First-principles data

Q: What does HSE06 give for FrRbKH3 in C2/m, no. 12 (remark: doubtful: it includes the strain energy of another functional's geometry)?
A: The E_mix (ref. FrK2H3 and FrRb2H3, both P-3m1) is 2.613 meV per atom.